Computed values

At the LAK on r2SCAN geometries level, a Ga atom (bonded to 5 O at 1.79 to 2.22 Å) in a-Ga-Zn-O (cation ratio Ga:Zn = 5:1) (quenched structure 1, no defects) (remark: such values missed their lab check; a learned potential made the glass; the sign means little, as η is near 1) shows a ⁷¹Ga quadrupole coupling constant (C_Q) of 24.7 MHz.
At the HSE06 on r2SCAN geometries level, a Ga atom (with a share of the trapped electrons; neighbours O at 1.85, 1.89 and 1.91 Å; nearest metal Ga at 2.57 Å; 1.72 Å from the defect) at an O vacancy (charge 0; the missing O was bonded to 1 In and 2 Ga; nearest metals Ga at 1.5 Å, Ga at 1.7 Å, In at 2.4 Å, In at 3.2 Å and Ga at 3.6 Å) in amorphous InGaZnO4 (cooled at 3 K/ps) (remark: such values missed their lab check; a learned potential made the glass) shows a ⁷¹Ga quadrupole coupling constant (C_Q) of 15.9 MHz and a quadrupolar asymmetry parameter ηQ of 0.35.
At the HSE06 on r2SCAN geometries level, a Ga atom (bonded to 4 O; 3.51 Å from the defect) at interstitial H (charge +1; as a hydroxyl; nearest metals Ga at 2.3 Å, In at 2.5 Å, In at 2.5 Å, Ga at 2.7 Å and Ga at 2.9 Å) in a-In-Ga-O (cation ratio In:Ga = 1:2) (remark: such values missed their lab check; a learned potential made the glass) shows a ⁷¹Ga quadrupole coupling constant (C_Q) of -21.6 MHz.
According to r2SCAN with semicore states, a Ga atom (bonded to 4 O at 1.82 to 1.91 Å) (the lower in coupling of 2 such) in amorphous 2:2:1 indium-gallium-zinc oxide (quenched structure 6, no defects) (remark: such values missed their lab check; a learned potential made the glass) has a ⁷¹Ga quadrupole coupling constant (C_Q) of 20.2 MHz.
At the r2SCAN level, a Ga atom (bonded to 4 O; 3.74 Å from the defect) at interstitial H (charge +1; as a hydroxyl; nearest metals In at 2.5 Å, In at 2.7 Å, In at 2.7 Å, In at 2.9 Å and In at 3.2 Å) in a-In-Ga-O (cation ratio In:Ga = 3:1) (remark: such values missed their lab check; a learned potential made the glass) shows a ⁷¹Ga quadrupole coupling constant (C_Q) of 16.4 MHz and a quadrupolar asymmetry parameter ηQ of 0.77.
At the HSE06 on r2SCAN geometries level, a Ga atom (bonded to 5 O; to 6 O without the defect; 2.05 Å from the defect) at an O vacancy holding one H (charge +1; as H on metal; the missing O was bonded to 3 In and 1 Ga; nearest metals Ga at 2.1 Å, In at 2.2 Å, In at 2.3 Å, In at 2.6 Å and Zn at 3.6 Å) in amorphous 3:2:1 indium-gallium-zinc oxide (remark: such values missed their lab check; a learned potential made the glass) shows a ⁷¹Ga quadrupole coupling constant (C_Q) of 11.4 MHz.
At the r2SCAN level, a Ga atom (bonded to 4 O at 1.81 to 1.90 Å) in amorphous Ga2O3 (defect-free, quenched sample 3) (remark: such values missed their lab check; a learned potential made the glass) shows a ⁷¹Ga quadrupole coupling constant (C_Q) of -21.6 MHz and a quadrupolar asymmetry parameter ηQ of 0.32.
According to LAK on r2SCAN geometries, a Ga atom (bonded to 4 O; 3.72 Å from the defect) at an O vacancy (charge +2; the missing O was bonded to 2 In, 1 Ga and 1 Zn; nearest metals Ga at 2.0 Å, In at 2.1 Å, In at 2.5 Å, Zn at 2.6 Å and Zn at 3.2 Å) in amorphous 4:2:3 indium-gallium-zinc oxide (remark: such values missed their lab check; a learned potential made the glass) has a ⁷¹Ga quadrupole coupling constant (C_Q) of 9.1 MHz.
At the LAK on r2SCAN geometries level, a Ga atom (bonded to 4 O; 3.57 Å from the defect) at interstitial H (charge -1; as H on metal; nearest metals Zn at 1.6 Å, Zn at 1.7 Å, Zn at 2.9 Å, Ga at 3.0 Å and Zn at 3.2 Å) in a-Ga-Zn-O (cation ratio Ga:Zn = 1:2) (remark: such values missed their lab check; a learned potential made the glass; usually not the lowest form at this charge; the sign means little, as η is near 1) shows a ⁷¹Ga quadrupole coupling constant (C_Q) of 20.6 MHz.
At the HSE06 on r2SCAN geometries level, a Ga atom (bonded to 4 O at 1.80 to 1.89 Å) in amorphous 1:1:2 indium-gallium-zinc oxide (quenched structure 5, no defects) (remark: such values missed their lab check; a learned potential made the glass; the sign means little, as η is near 1) shows a ⁷¹Ga quadrupole coupling constant (C_Q) of -15.5 MHz.
At the r2SCAN level, a Ga atom (bonded to 4 O; 2.26 Å from the defect) at interstitial H (charge -1; as a hydroxyl; nearest metals Ga at 2.3 Å, Zn at 2.4 Å, Zn at 2.5 Å, Zn at 2.6 Å and Zn at 2.6 Å) in amorphous 1:3:6 indium-gallium-zinc oxide (remark: such values missed their lab check; a learned potential made the glass; metals trap two of the electrons, and in HSE06 such forms are almost never as stable as charge +1; includes a lasting rearrangement of the glass) shows a ⁷¹Ga quadrupole coupling constant (C_Q) of -20.4 MHz and a quadrupolar asymmetry parameter ηQ of 0.87.
According to HSE06 on r2SCAN geometries, a Ga atom (bonded to 5 O; 2.39 Å from the defect) at interstitial H (charge +1; as a hydroxyl; nearest metals Ga at 2.4 Å, Ga at 2.4 Å, Zn at 2.4 Å, Ga at 2.7 Å and Zn at 2.9 Å) in amorphous 1:2:1 indium-gallium-zinc oxide (remark: such values missed their lab check; a learned potential made the glass; the sign means little, as η is near 1) has a ⁷¹Ga quadrupole coupling constant (C_Q) of -5.2 MHz.
At the LAK on r2SCAN geometries level, a Ga atom (bonded to 4 O; 3.54 Å from the defect) at interstitial H (charge -1; as H on metal; nearest metals Zn at 1.6 Å, In at 2.1 Å, Ga at 2.4 Å, Ga at 3.1 Å and Ga at 3.2 Å) in amorphous 1:3:2 indium-gallium-zinc oxide (remark: such values missed their lab check; a learned potential made the glass; usually not the lowest form at this charge; includes a lasting rearrangement of the glass) shows a ⁷¹Ga quadrupole coupling constant (C_Q) of -14.9 MHz.
At the HSE06 on r2SCAN geometries level, a Ga atom (neighbours O at 1.87, 1.90, 1.94 and 2.08 Å; H at 1.69 Å; nearest metal Ga at 2.85 Å; 1.69 Å from the defect) at interstitial H (charge -1; as H on metal; nearest metals Ga at 1.7 Å, Ga at 1.8 Å, Ga at 3.2 Å, Ga at 3.3 Å and Ga at 3.6 Å) in a-Ga-Zn-O (cation ratio Ga:Zn = 2:1) (remark: such values missed their lab check; a learned potential made the glass; usually not the lowest form at this charge; includes a lasting rearrangement of the glass) shows a ⁷¹Ga quadrupole coupling constant (C_Q) of -11.7 MHz and a quadrupolar asymmetry parameter ηQ of 0.70.
At the r2SCAN level, a Ga atom (with a share of the trapped electrons; neighbours O at 1.85, 1.87 and 1.98 Å; nearest metal In at 2.67 Å; 4.91 Å from the defect) at an O vacancy holding one H (charge -1; as H on metal; the missing O was bonded to 3 In and 1 Ga; nearest metals Ga at 1.7 Å, In at 2.4 Å, In at 2.6 Å, In at 2.9 Å and In at 3.4 Å) in amorphous 3:1:1 indium-gallium-zinc oxide (remark: such values missed their lab check; a learned potential made the glass; it may ionize in a larger cell; metals trap two of the electrons, and in HSE06 such forms are almost never as stable as charge +1; includes a lasting rearrangement of the glass; the sign means little, as η is near 1) shows a ⁷¹Ga quadrupole coupling constant (C_Q) of 18.3 MHz and a quadrupolar asymmetry parameter ηQ of 0.96.
At the LAK on r2SCAN geometries level, a Ga atom (neighbours O at 1.79, 1.85 and 1.87 Å; H at 1.65 Å; nearest metal Ga at 2.83 Å; 1.65 Å from the defect) at an O vacancy holding two H (charge +2; as one H on metal and a hydroxyl; the missing O was bonded to 1 In and 2 Ga; nearest metals In at 2.0 Å, Ga at 2.2 Å, Ga at 2.2 Å, Ga at 3.2 Å and In at 3.3 Å) in a-In-Ga-O (cation ratio In:Ga = 1:1) (remark: such values missed their lab check; a learned potential made the glass; the structure isn't a minimum in HSE06; the sign means little, as η is near 1) shows a ⁷¹Ga quadrupole coupling constant (C_Q) of -24.3 MHz and a quadrupolar asymmetry parameter ηQ of 0.98.
At the HSE06 on r2SCAN geometries level, a Ga atom (bonded to 5 O; 3.72 Å from the defect) at an O vacancy (charge 0; the missing O was bonded to 2 Ga and 1 Zn; nearest metals Ga at 1.4 Å, Ga at 1.5 Å, Zn at 2.1 Å, Ga at 2.8 Å and Ga at 3.7 Å) in amorphous 2:1:1 indium-gallium-zinc oxide (remark: such values missed their lab check; a learned potential made the glass; the sign means little, as η is near 1) shows a ⁷¹Ga quadrupole coupling constant (C_Q) of 9.4 MHz.
At the LAK on r2SCAN geometries level, a Ga atom (bonded to 4 O; 3.87 Å from the defect) at an O vacancy holding one H (charge +1; as H on metal; the missing O was bonded to 1 In and 2 Zn; nearest metals Zn at 1.8 Å, In at 2.0 Å, Zn at 3.0 Å, Zn at 3.1 Å and Ga at 3.1 Å) in amorphous 1:1:4 indium-gallium-zinc oxide (remark: such values missed their lab check; a learned potential made the glass) shows a ⁷¹Ga quadrupole coupling constant (C_Q) of -14.2 MHz.
At the HSE06 on r2SCAN geometries level, a Ga atom (bonded to 4 O; to 5 O without the defect; 2.27 Å from the defect) at an O vacancy (charge +2; the missing O was bonded to 2 In, 1 Ga and 1 Zn; nearest metals In at 2.2 Å, Ga at 2.3 Å, In at 2.3 Å, Zn at 2.9 Å and Zn at 3.4 Å) in amorphous 2:1:3 indium-gallium-zinc oxide (remark: such values missed their lab check; a learned potential made the glass; includes a lasting rearrangement of the glass; the sign means little, as η is near 1) shows a ⁷¹Ga quadrupole coupling constant (C_Q) of -12.7 MHz.
According to LAK on r2SCAN geometries, a Ga atom (bonded to 4 O; to 5 O without the defect; 3.22 Å from the defect) at an O vacancy holding one H (charge -1; as H on metal; the missing O was bonded to 2 In and 1 Ga; nearest metals In at 1.8 Å, In at 2.2 Å, Ga at 2.9 Å, Ga at 3.2 Å and Ga at 3.2 Å) in amorphous In-Ga oxide (In:Ga = 2:1) (remark: such values missed their lab check; a learned potential made the glass; it may ionize in a larger cell; metals trap two of the electrons, and in HSE06 such forms are almost never as stable as charge +1; the sign means little, as η is near 1) has a ⁷¹Ga quadrupole coupling constant (C_Q) of -17.8 MHz.